Simulation summary

copper (Cu) in Fm-3m, no. 225, pair of substitutional Si and S atoms on the Cu sublattice, supercell of 108 sites, pair distance 3.79 Å, ideal sites 3.57 Å apart, 4 shared host neighbours | r²SCAN | change in total relaxation volume on association of the two defects: 0.2 Å³ | greatest distance moved by a host atom: 0.06 Å | QTAIM atomic charge q(Si): 0.08 e | d_min(Si-Cu): 2.51 Å | distance of the silicon atom from its nominal lattice position: 0.01 Å | QTAIM atomic charge q(S): -0.75 e
aluminum (Al) in Fm-3m, no. 225, H–H interstitial–interstitial complex, pair at 4.00 Å in a cell of 108 lattice sites, no bridging host atoms, 4 Al in the first shell of each H | r²SCAN | change in total relaxation volume on association of the two defects: 0.0 Å³ | greatest distance moved by a host atom: 0.12 Å | QTAIM atomic charge q(H): -1.17 e | d_min(H-Al): 1.85 Å
iridium (Ir) in Fm-3m, no. 225, C_i-N_i defect pair, 108-site cell, pair separation 4.19 Å, no common host neighbours, C with 6 and N with 4 Ir neighbours | r²SCAN | change in total relaxation volume on association of the two defects: 0.0 Å³ | greatest distance moved by a host atom: 0.25 Å | QTAIM atomic charge q(C): -0.61 e | d_min(C-Ir): 2.03 Å | QTAIM atomic charge q(N): -0.85 e | d_min(N-Ir): 1.91 Å
molybdenum (Mo) in Im-3m, no. 229, Al-F complex (substitutional Al and off-center substitutional F on two Mo sites), separated by 1.91 Å, their lattice sites by 3.15 Å, 4 host atoms adjacent to both, 4 Mo around F, 108-site supercell | r²SCAN | change in total relaxation volume on association of the two defects: 1.3 Å³ | greatest distance moved by a host atom: 0.11 Å | QTAIM atomic charge q(Al): 1.23 e | d_min(Al-Mo): 2.67 Å | distance of the aluminum atom from its nominal lattice position: 0.17 Å | QTAIM atomic charge q(F): -0.90 e